Calculated properties

Formula & Symmetry & System & Theory & Density of states within about 0.2 eV of the Fermi level [states/eV per atom] \\
\hline
monoclinic AsAl$_3$N$_3$Sb & Cm & at the lattice parameters of InAl$_3$N$_3$Sb & AM05 & 0.115 \\